{"compound": "TaOI2", "space_group": "C2/m", "system": "sheet, 2 layers", "method": "r2SCAN+D3(BJ)", "electron affinity [eV]": 4.06}